First-principles data

Crystal & System & Method & Pt 4f7/2 BE (vs. E$_F$, one-point calibration to experiment) [eV] & ΔE$_B$(Pt 4f7/2) relative to the substrate line [eV] & Initial-state contribution to the substrate-referenced platinum 4f7/2 binding-energy shift [eV] & Relaxation contribution to the Pt 4f7/2 chemical shift with respect to the substrate peak [eV] \\
\hline
pristine Pt(111) & surface Pt atom (bonded to 12 Pt; 2.3 Å below the surface's top heavy atom; one of 16 alike) & r2SCAN ΔSCF on r2SCAN+rVV10 geometries & 71.01 & -0.05 & 0.01 & -0.06 \\